Calculated properties

TiZrN₂ [#12], neutral Ti vacancy (VTi) (site 2 of 2), 24 atoms/cell; BLYP; density of electronic states g(E) within roughly 0.4 eV on either side of the Fermi level 0.351 states/eV per atom
CuCa₂O₃ [#71], (0 0 1) facet, slab thickness = 18.1 Å; GGA-PBEsol; WF 2.69 eV